Simulation summary

At the r²SCAN level, As on O's site in Aurivillius-phase SrBi2Ta2O9 (Cmc21) (on the 8b site with 1 Ta neighbours at a mean 1.89 Å) shows an As–Ta nearest-neighbour bond length for charge -1 of 2.47 Å and an off-centre displacement of the As atom at charge -1 of 0.65 Å. According to PBE0-D3(BJ) on r2SCAN+rVV10 geometries, the reaction Zr-O + CH3OH → Zr-OCH3 + H-O of one molecule with one Zr-O bond in vitreous ZrO₂ (one representative bond of length 2.38 Å between the attacked Zr (bound to 6 O) and the departing O (bound to 4 Zr, at 86°, 92° and 92° to the bond)) (remark: the same calculation in r2SCAN+rVV10 missed its lab check on reaction energies; a learned potential made the glass; other bonds change too; the search is unsure in glasses with a metal; the molecule splits at another bond first) has a net reaction energy E_rxn (reference: molecule in vacuum and empty glass matrix, negative values favorable) of 1.91 eV. According to rev-vdW-DF2, the O penetration TS at CoSi₂(110) (Co/Si-terminated) (the weakest-bound atom of a 4.9 O atoms/nm² adlayer (4 per cell), others kept on the surface, between its most stable site within 2.15 Å below the surface and that 2.15–4.3 Å deep) has a lower transverse-mode frequency of oxygen in the rigid-lattice approximation of 378 cm^-1 and a frozen-host vibration frequency of the oxygen atom for the harder of its two modes transverse to the path of 659 cm^-1. According to ωB97X-D3(BJ), the vapor-phase conversion of SnH(CH₃)₃ and SiH₄ into SnH₂(CH₃)₂ and SiH₃CH₃ by exchange of ligands has a length of the first reactant's tin–carbon bond undergoing reaction of 2.13 Å, a MBO of the reacting Sn–C bond in reactant 1 of 1.03, a q_Hirshfeld(Sn) in the first reactant of 0.47 e, a Si–H bond length (reacting bond, second reactant) of 1.48 Å, a Mayer bond order of the reacting Si-H bond in the second reactant of 0.96 and a Hirshfeld atomic charge q(Si) in the second reactant of 0.29 e. At the level of a mean-field microkinetic model on r2SCAN+rVV10//rev-vdW-DF2 (worse than guessing on published processes), thermal ALD of copper on Cu(111) from Cu(acac)(P(CH₃)₃) then N₂H₄ (doses: 10 Pa for 2 s then 100 Pa for 10 s, with 5 s purges, acac: acetylacetonate) (remark: this model missed its lab check; the model has no sink for the precursor's carbon, so any that stays limits growth; unlimited, CVD-like growth from an endless supply of gas, with solid C favoured) shows a net Cu atom uptake per ALD cycle at 400 °C of 44 atoms/nm². According to HISS, the Zn-Na pair (Zn_Si–Naᵢ) in Si (spin magnetic moments of 1 and 0 μB in charge states 0 and -1, respectively) (remark: such barriers missed their lab check, and real ones can be far lower) has a Marcus barrier for conduction-band electron capture by the 0 charge state of 0.44 eV and a Marcus barrier for hole capture in charge state -1 of 0.03 eV. According to rev-vdW-DF2, the reaction Hf(NH3)F* → HfF* + NH3* on Hf/N-terminated HfN(100) (remark: this method missed its lab check) has an activation energy from the adsorbed reactant of 0.86 eV. At the binary-encounter-Bethe (BEB) theory on G0W0 levels//ωB97X-D3(BJ) level, gaseous Mn(EtCp) (name: (ethylcyclopentadienyl)manganese) (remark: not checked against measurements) shows a Maxwellian electron-impact ionization rate coefficient at T_e = 2 eV of 1.4e-15 m³/s, a Maxwellian electron-impact ionization rate coefficient at T_e = 3 eV of 7.8e-15 m³/s, a Maxwellian electron-impact ionization rate coefficient at T_e = 5 eV of 3.8e-14 m³/s and a Maxwellian electron-impact ionization rate coefficient at T_e = 10 eV of 1.7e-13 m³/s. According to rev-vdW-DF2, atomic H adsorbed on Si-terminated NbSi₂(101̄2) precovered with 11.7 H per nm² (supercell area of 1.53 nm²) has a sum of net atomic Bader charges over the adsorbate of -0.55 e, an adsorption-induced work function change of -0.07 eV and a highest adsorbate normal-mode frequency (harmonic approximation) of 1339 cm^-1. According to PBEsol (partly with r2SCAN force constants) + T-matrix and Boltzmann transport, an As-on-O substitution (As_O) in corundum (Al₂O₃) (charge q = 0, spin moment 1 μ_B, n_def = 1×10²⁰ cm⁻³, orientationally averaged) (remark: the same calculation in r2SCAN missed its lab check; leaves out scattering by the defect's spin or reorientation) has a lattice thermal conductivity (T = 300 K, boundary mean free path Λ_b = 20 nm) of 9.66 W/(m·K), a lattice thermal conductivity (T = 300 K, boundary mean free path Λ_b = 100 nm) of 14.2 W/(m·K) and a lattice thermal conductivity (T = 300 K, boundary mean free path Λ_b = 1000 nm) of 20.0 W/(m·K). According to PW6B95-D3(BJ)//ωB97X-D3(BJ), the gas-phase formation of W(CH₃S)F₅ and HF from WF₆ and CH₃SH by protonolysis (remark: the same calculation in ωB97M-V missed its lab check on activation energies) has an enthalpic barrier at 298 K from infinitely separated reactants along the singlet reaction path of 86.5 kJ/mol. According to spin-polarized r2SCAN+rVV10 on geometries relaxed without spin, a shorted capacitor of polar (Pca21) Hf0.5Zr0.5O2 (001) between Ta-ended TaN(111) electrodes (8 cation planes thick, ordered alloy, rock-salt TaN strained to fit the film, abrupt single-domain model, polarization counted from cubic fluorite, with 1/2 F added for each outermost cation at its top interface, polarized toward the top interface) (remark: the same calculation in HSE06 missed its lab check; an electrode reconstructed) has an electron barrier height for polarization directed away from the interface of 0.99 eV, a Φ_n (P pointing toward the interface) of 0.79 eV, a Schottky barrier for holes Φ_Bp (P away from the contact) of 3.63 eV and a p-type SBH (polarization into the interface) of 3.83 eV.